Calculated properties

Task: estimate the rSCAN result for TaVB4 (P6/mmm) (superlattice with a 1 + 1 repeat).
Answer: D(E) averaged from about 0.4 eV below to about 0.4 eV above E_F 0.381 states/eV per atom

Task: estimate the PBEsol on HSE06 bands+SOC result for ZrPtGe (F-43m) ((001) plane strained biaxially by -3%).
Answer: directionally averaged electron mobility at 300 K 61.05 cm²/(V s), average in-plane electron mobility at 300 K (strain plane) 59.33 cm²/(V s), out-of-plane electron mobility at 300 K under in-plane strain 64.49 cm²/(V s), Tr(μ_h)/3 at T = 300 K 383.4 cm²/(V s), average hole mobility in the strained plane at 300 K 414.4 cm²/(V s) and μ_h (300 K, perpendicular to the strained plane) 321.3 cm²/(V s)

Q: What does r²SCAN+D3(BJ) give for ZrTeHBr (R3m) (fixed ZrTeHI cell) (remark: without LO-TO splitting)?
A: The top zone-centre optical mode is 934 cm-1.

Q: What does r2SCAN give for BaSe (P6_3/mmc)?
A: The shear modulus (VRH average) is 20.12 GPa, the aggregate Young's modulus Y (VRH) is 51.18 GPa, the elastic constant C11 is 57.67 GPa, the elastic constant C12 is 27.59 GPa and the elastic constant C13 is 20.12 GPa.